[DFT-r2SCAN] La2CdAs4 [No. 6]: modulus of elasticity in shear = 40 GPa, Young's modulus = 100 GPa
[DFT-r2SCAN] Y2RuO6 [No. 14]: modulus of elasticity in shear = 46 GPa, Young's modulus = 116 GPa
[DFT-r2SCAN] Tm3Pd3Ga8 [No. 71]: modulus of elasticity in shear = 62 GPa, Young's modulus = 155 GPa
[DFT-r2SCAN] Ti7TaC8 [No. 225]: modulus of elasticity in shear = 206 GPa, Young's modulus = 494 GPa